Calculated properties

With PET-OMat-S+D3(BJ) (machine-learned potential), we obtain for Ruddlesden–Popper Sr3Ti2O7 in I4/mmm (-4.5% biaxial strain in the (110) plane) an energy relative to the unstrained cell of 55.79 meV/atom and a mean in-plane stress, positive in tension of -16.55 GPa. With DFT (r2SCAN), we obtain for Ag₆Co₃Cu₆Ru in Pm, No. 6 (-0.5% strain applied along the [100] axis) (remark: doubtful) an energy relative to the unstrained cell of 0.126 meV/atom and a uniaxial stress, positive in tension of -0.730 GPa. With PET-OMAD-S (machine-learned potential), we obtain for W5Ta in P4/mmm (+2% biaxial strain in the (001) plane, other dimensions held) an energy relative to the unstrained cell of 23.39 meV/atom and a mean in-plane stress, positive in tension of 11.26 GPa. Calculations on Ag6GeSO8 in I41/amd (-0.5% biaxial strain in the (001) plane) with SevenNet-l3i5 (machine-learned potential) yield an energy relative to the unstrained cell of 0.136 meV/atom and a mean in-plane stress, positive in tension of -0.304 GPa. Calculations on Al2Ti2O7 in C2/c (+1.5% uniaxial strain along [001]) with rigid-ion Morse (force field) yield an energy relative to the unstrained cell of 1.277 meV/atom and a uniaxial stress, positive in tension of 2.335 GPa. With PET-OMat-S (machine-learned potential), we obtain for BST50 in P4/mmm, No. 123 (+1.6% isotropic strain within the (001) plane) an energy relative to the unstrained cell of 6.216 meV/atom and a mean in-plane stress, positive in tension of 4.753 GPa. Calculations on Co₇W in Fm-3m, No. 225 (under biaxial strain of +2% in the (001) plane, other dimensions fixed) with PET-OMat-S (machine-learned potential) yield an energy relative to the unstrained cell of 11.44 meV/atom and a mean in-plane stress, positive in tension of 7.725 GPa. With PET-OMAD-S (machine-learned potential), we obtain for Al₅As₃Ga₂P₄ in R3m, No. 160 (+1.5% isotropic strain within the (10-10) plane) an energy relative to the unstrained cell of 4.185 meV/atom and a mean in-plane stress, positive in tension of 2.097 GPa. With rev-vdW-DF2, we obtain for F₆NO₂P in C2/m, No. 12 (-1% isotropic strain within the (001) plane) an energy relative to the unstrained cell of 0.850 meV/atom and a mean in-plane stress, positive in tension of -0.404 GPa. Calculations on GeSi₈Sn₃ in Cm, No. 8 ([001] axis strained by -2.25%, remaining dimensions unchanged) with PET-OMat-S (machine-learned potential) yield an energy relative to the unstrained cell of 3.822 meV/atom and a uniaxial stress, positive in tension of -2.129 GPa. With PET-MAD-S 1.6 (machine-learned potential), we obtain for Cd₂HgMg₂Te₅ in Cm, No. 8 (-2% isotropic strain within the (001) plane) an energy relative to the unstrained cell of 3.786 meV/atom and a mean in-plane stress, positive in tension of -0.916 GPa. Calculations on Al₄CoCu₂ in C2/m, No. 12 (+1% isotropic strain within the (001) plane) with MACE-MPA-0 (machine-learned potential) yield an energy relative to the unstrained cell of 1.170 meV/atom and a mean in-plane stress, positive in tension of 1.359 GPa. Calculations on AlBi₂IS₄ in C2/m, No. 12 (+2% isotropic strain within the (001) plane) with PET-MAD-S 1.6 (machine-learned potential) yield an energy relative to the unstrained cell of 5.014 meV/atom and a mean in-plane stress, positive in tension of 1.506 GPa. With SevenNet-0 (machine-learned potential), we obtain for strontium iron niobate in C2/m, No. 12 (+2.4% strain applied along the [010] axis) (remark: not the ground state) an energy relative to the unstrained cell of 4.227 meV/atom and a uniaxial stress, positive in tension of 4.378 GPa. Calculations on HT-GePtTi (under biaxial strain of -2.25% in the (001) plane, other dimensions fixed) with DFT (r2SCAN) yield an energy relative to the unstrained cell of 22.08 meV/atom and a mean in-plane stress, positive in tension of -10.31 GPa. Calculations on SbSc₂Se in R-3m, No. 166 (under biaxial strain of -3.6% in the (11-20) plane, other dimensions fixed) with MACE-MPA-0 (machine-learned potential) yield an energy relative to the unstrained cell of 31.73 meV/atom and a mean in-plane stress, positive in tension of -6.754 GPa. Calculations on C₅HfNbTa₂Zr in Imm2, No. 44 (-1.5% isotropic strain within the (001) plane) with PET-OMAD-S (machine-learned potential) yield an energy relative to the unstrained cell of 8.799 meV/atom and a mean in-plane stress, positive in tension of -8.383 GPa. With DFT-PBEsol, we obtain for Au₂Li₂SSe in C2/m, No. 12 (-0.5% isotropic strain within the (010) plane) an energy relative to the unstrained cell of 0.165 meV/atom and a mean in-plane stress, positive in tension of -0.191 GPa. Calculations on Bi₂CsNaO₁₂Ti₄ in Amm2, No. 38 (under biaxial strain of -1.5% in the (001) plane, other dimensions fixed) with MACE-MPA-0 (machine-learned potential) yield an energy relative to the unstrained cell of 4.245 meV/atom and a mean in-plane stress, positive in tension of -3.189 GPa. With PET-OMat-S (machine-learned potential), we obtain for Cu2CdSnSe4 in Pmm2 (+1.5% shear strain between [001] and [010]) an energy relative to the unstrained cell of 0.487 meV/atom and a shear stress of 0.406 GPa. Calculations on Cs₂F₅In in P4/mmm, No. 123 (+0.75% isotropic strain within the (001) plane) with GAM yield an energy relative to the unstrained cell of 0.089 meV/atom and a mean in-plane stress, positive in tension of 0.229 GPa. With DFT (r2SCAN), we obtain for AgAlCd₂Se₄ in Cm, No. 8 ([100] axis strained by +3%, remaining dimensions unchanged) an energy relative to the unstrained cell of 5.153 meV/atom and a uniaxial stress, positive in tension of 2.192 GPa. Calculations on SnTi₂ in P6₃/mmc, No. 194 (-3% strain applied along the [11-20] axis) with HISS yield an energy relative to the unstrained cell of 10.25 meV/atom and a uniaxial stress, positive in tension of -5.801 GPa. With SevenNet-0 (machine-learned potential), we obtain for D022 Pt₃V in I4/mmm, No. 139 (-2% strain applied along the [001] axis) an energy relative to the unstrained cell of 2.143 meV/atom and a uniaxial stress, positive in tension of -2.213 GPa.